Compound  Symmetry  Functional  Mean density of states in a window of roughly ±0.2 eV centred on E_F [states/eV per atom]  Isotropic shear modulus μ (Hill approximation) [GPa]  Hill-averaged Young's modulus [GPa]  Stiffness matrix element C11 [GPa]  Stiffness matrix element C12 [GPa]  Stiffness matrix element C13 [GPa]
YRuIn5  No. 123  GGA-PBEsol  0.392  41.80  107.2  142.9  40.36  61.35